Calculated properties

PET-MAD-S 1.6 (machine-learned potential) run on Ag1 Cs1 F5 K1 (Pmmm) finished: formation energy from the elements = -2.16 eV atom⁻¹
r²SCAN run on N6 Nb3 Ta2 Ti1 (P3m1) finished: lattice parameter a = 2.939 angstrom, c lattice constant = 17.08 angstrom, mass per unit volume = 10.04 g/cc, average nearest-neighbour interatomic distance = 2.207 angstrom
PBEsol run on ordered Pb2CdS1.5Se1.5 (C2/m), +0.75% strain applied along the [010] axis finished: volume = 25.1 A^3/atom
HSE03 run on Rh3 Zn1 (P-6m2) finished: average DOS within approximately ±0.2 eV of the Fermi level = 0.781 states/eV per atom, ⟨v_F⟩ = 4.479 10⁵ m/s
r²SCAN+D3(BJ) run on O6 Se1 Te1 (Pnn2) finished: average electron effective mass = 0.43 m_0
PBEsol run on CaPt3Si (I4mm) finished: basal-plane resistivity scaling figure of merit (ρ_0λ) = 28.00 10⁻¹⁶ Ω m², ρ_0 × λ (∥ c) = 28.99 10⁻¹⁶ Ω m², ν_VRH = 0.336, aggregate compressional wave velocity V_P = 4.370 km/s, isotropic aggregate V_S = 2.174 km/s, θ_D from the mean sound velocity = 279.8 K
LDA run on SiCl4 (tetrachlorosilane) (I-42m) finished: lowest optical-branch frequency at the BZ center (negative for an imaginary mode) = 67.37 1/cm
r²SCAN run on Cd2 Se3 Zn1 (P3m1) finished: mass per unit volume = 5.455 g/cc, average nearest-neighbour interatomic distance = 2.552 angstrom, lattice parameter a = 4.216 angstrom, c lattice constant = 20.85 angstrom, mean bond length between the Zn site and its 4 nearest neighbours = 2.514 angstrom
PBEsol run on Ca2 Hg1 P2 (I4/mmm) finished: elastic tensor component C11 = 79.06 GPa, elastic tensor component C12 = 30.63 GPa, elastic tensor component C13 = 6.81 GPa, elastic tensor component C33 = 113.8 GPa, elastic tensor component C44 = -0.99 GPa
HSE06 run on Br5 Cl1 Pb2 Sr1 (Cm), with the lattice vectors of CaPb2Br5Cl finished: theoretical minimum direct energy gap = 4.358 eV
rev-vdW-DF2 run on ZrS3 (zirconium trisulphide) (P21/m) finished: lowest optical-branch frequency at the BZ center (negative for an imaginary mode) = 77.51 1/cm
PBEsol run on MgNb2Ru3 (P4/mmm) finished: elastic tensor component C44 = 82.38 GPa, ν_VRH = 0.283, aggregate compressional wave velocity V_P = 5.766 km/s, isotropic aggregate V_S = 3.172 km/s, θ_D from the mean sound velocity = 423.4 K
WC run on Au1 Pd1 Y2 (Fm-3m), with the lattice vectors of Y2RhPd finished: average DOS within approximately ±0.2 eV of the Fermi level = 0.711 states/eV per atom, ⟨v_F⟩ = 5.204 10⁵ m/s
BEEF-vdW run on ordered GeS0.5Te1.5 (Cm) finished: volume = 38.7 A^3/atom
PBEsol+DMFT run on FeF4 (iron(IV) fluoride) (Cmmm), +0.75% strain applied along the [100] axis (remark: not the ground state) finished: maximum PM-phase persistent d-shell moment = 3.883 μ_B, maximum equal-time d-shell moment = 3.979 μ_B
r²SCAN run on Na3 Pd1 (I4/mmm) finished: lowest optical-branch frequency at the BZ center (negative for an imaginary mode) = 78.44 1/cm